Computed values

Mo(321) with adsorbed HF by rev-vdW-DF2 → zero-point energy change on adsorption 0.01 eV, net Bader charge on the adsorbate -0.16 e, work function change on adsorption (one adsorbate per 1.11 nm²) 0.09 eV, highest harmonic wavenumber of the adsorbate 2805 cm-1
Ru(C2H5)Cp(CO)2 adsorbed on Ru(10-11) by rev-vdW-DF2 (remark: some starts fell apart, so it may be short-lived) → zero-point energy change on adsorption -0.08 eV, net Bader charge on the adsorbate -1.03 e, work function change on adsorption (one adsorbate per 1.59 nm²) -0.83 eV, highest harmonic wavenumber of the adsorbate 3165 cm-1